{"formula": "orthorhombic Ba3AlAs3", "sg": "Cmce", "case": "carbon-on-arsenic substitution (CAs)", "xc": "derived from HSE06, and from the study of a defect (r²SCAN+rVV10, against HSE06's band edges)", "ionized C impurity formation energy for EF at the top of the valence band [eV]": 2.68}